Computed values

isolated slab with 5 metal-atom layers built from bulk P42/nmc Hf0.5Zr0.5O2 in the (100) orientation, indexed on a 3.6 × 3.6 × 5.2 Å cell, Hf and Zr in alternate planes, bare by HSE06 on r2SCAN+rVV10 geometries (remark: this method missed its lab check; the k-mesh can miss a band edge) -> ionisation energy (from the bulk band edge, mean of both faces) 6.84 eV
rock salt Ga0.75Sc0.25N with In on 2.08% of the cation sites, stress-free, one quasi-random Ga35Sc12InN48 cell by HSE06 on r2SCAN+rVV10 geometries (remark: not checked against measurements) -> highest filled level relative to the wurtzite phase's (aligned at the anions) 0.55 eV, lowest empty level relative to the wurtzite phase's (aligned at the anions) -0.33 eV
amorphous In-Ga-Zn-O (In:Ga:Zn = 3:1:2), Zn atom (bonded to 4 O; 3.32 Å from the defect) at interstitial H (charge -1; as a hydroxyl; nearest metals Zn at 2.5 Å, Ga at 2.9 Å, In at 2.9 Å, Ga at 2.9 Å and In at 3.0 Å) by r2SCAN (remark: not checked against measurements; a learned potential made the glass; it may ionize in a larger cell; metals trap two of the electrons, and in HSE06 such forms are almost never as stable as charge +1; without the cell's charged background, about 0.2 eV higher per unit of positive charge; with the core hole its sign may differ) -> initial-state Zn 1s binding-energy shift (relative to its element's mean in the defect-free film) 0.29 eV, initial-state Zn 1s binding-energy shift (relative to the same atom without the defect) 0.37 eV
4H-SiC, boron on the carbon site adjacent to boron on the carbon site (B_C–B_C), 4H polytype, charge +1, spin 1/2, on the quasi-cubic site of C and the quasi-cubic site of C, about C1 symmetry, nucleus: Si with 3 C at 1.88 to 1.89 Å and 1 B at 1.95 Å, 3.46 Å from the atom with the most spin by PBEsol on HSE06 geometries (remark: probably depends on the cell's size) -> net spin on the atom (in its Voronoi cell) 0.014 electrons
amorphous InGaZnO4 with 6.9 OH per nm², Cl atom (bonded to B) of intact adsorbed BCl3, coverage 0.86 per nm² by r2SCAN on r2SCAN+rVV10 geometries (remark: one small patch, and a learned potential made the glass; the surface is metastable, as it has a lower form; a bond of the surface opens) -> Bader charge of Cl (ground state) -0.73 e, Bader charge of Cl (with the core hole, counting its charge) 0.04 e, adsorbate's gain of Bader electrons with the core hole (which overstates the charge transfer) 0.16
sapphire (Al2O3), phosphorus on the aluminum site (P_Al), charge -1, spin 1/2, about C3 symmetry, nucleus: O with 3 Al at 1.78 to 1.88 Å, 2.62 Å from the atom with the most spin, mean of 3 alike by HSE06 -> principal ¹⁷O hyperfine value (smallest in size) -13.9 MHz, principal ¹⁷O hyperfine value (middle in size) -14.0 MHz, principal ¹⁷O hyperfine value (largest in size) -26.9 MHz, core-polarization part of the isotropic ¹⁷O hyperfine coupling 3.10 MHz
dissociation of adsorbed Al(N(CH3)2)2(Cp) into adsorbed Al(N(CH3)2)2 and adsorbed Cp on Al/Ir-terminated IrAl(110) by rev-vdW-DF2 (remark: this method puts whole depositions too far uphill) -> reaction energy (each species adsorbed separately) -0.43 eV
aqueous cleavage of the Si-N bond of Si(NHSiH3)2F-NHSiH3 (a cluster model of silicon nitride) by NH2OH (by its O), 3 further explicit waters, etchant at 1 mol/L, associative path by ωB97M-V/C-PCM//B3LYP-D4 (remark: this method missed its lab check; ωB97M-V's Si-N barriers are far below those from measured etch rates) -> Gibbs energy barrier at 25 °C (largest rise from the reactants or any minimum reached first) 75.1 kJ/mol, log10 of the Eyring rate per bond in s⁻¹ (25 °C, 1 mol/L of etchant) -0.4